First-principles data

According to HSE12s, Ni2PtCo3Fe2 (space group Pmm2, no. 25) (remark: doubtful: the cell isn't fully relaxed) has a magnetic moment of 2.02 μ_B/atom.